First-principles data

When Na7Fe3O8 (P-1) is calculated with r²SCAN+U shifted to the HSE06 gap, the refractive index in the long-wavelength limit is 1.76, the high-frequency relative permittivity is 3.11, the real refractive index (589 nm) is 1.82, the Δn(λ → ∞) is 0.048, the optical anisotropy Δn (589 nm) is 0.054 and the Vd is 19.
We ran r²SCAN+rVV10 shifted to the HSE06 gap on ordered AlSeI0.5Cl0.5 (Cm) and found that its refractive index in the long-wavelength limit is 2.06, its high-frequency relative permittivity is 4.24, its real refractive index (589 nm) is 2.13, its Δn(λ → ∞) is 0.099, its optical anisotropy Δn (589 nm) is 0.110 and its Vd is 21.
We ran r²SCAN+rVV10 shifted to the HSE06 gap on NaTlBa2Br6 (R3) and found that its refractive index in the long-wavelength limit is 1.79, its high-frequency relative permittivity is 3.19, its real refractive index (589 nm) is 1.83, its Δn(λ → ∞) is 0.025, its optical anisotropy Δn (589 nm) is 0.027 and its Vd is 26.
When ottemannite S3Sn2 is calculated with r²SCAN+rVV10 shifted to the HSE06 gap, the refractive index in the long-wavelength limit is 2.94, the high-frequency relative permittivity is 8.66, the real refractive index (589 nm) is 3.34, the Δn(λ → ∞) is 0.048, the optical anisotropy Δn (589 nm) is 0.289 and the E_onset (direct absorption, α = 1/μm) is 1.39 eV.